Computed values

Calculations on Al2 Ni1 Y1 (Cmcm, #63) with r²SCAN (remark: doubtful: the average over energy may be far from the value at the Fermi level itself, and can even change the other way) yield a density of states within about 0.2 eV of the Fermi level of 0.402 states/eV per atom.

Calculations on MgHgZn2Se4 (P-4m2) (-3% biaxial strain in the (001) plane) with PET-OMat-S (machine-learned potential) yield a lowest optical phonon at the zone centre (negative if imaginary) of 27.34 cm⁻¹.